Calculated properties

r²SCAN+rVV10 gives Ta2O5(CO2) [P-1] a mass per unit volume of 6.56 g/cm³, an energy above the lowest-energy combination of other phases of 45 meV atom⁻¹ and an atomisation energy per atom of 7.00 eV per atom.

DFT (r2SCAN) predicts that Th5Fe4OsC5H5 [#84] has a mass per unit volume of 10.25 g/cm³, an energy above the lowest-energy combination of other phases of 71 meV atom⁻¹, an atomisation energy per atom of 5.65 eV per atom and a total DOS at the Fermi energy of 0.30 per eV per atom.